GGA-PBE predicts that Ti2Ga [P63/mmc] (+2% uniaxial strain along [11-20], other dimensions held) has a calculated energy gap of 0.00 eV.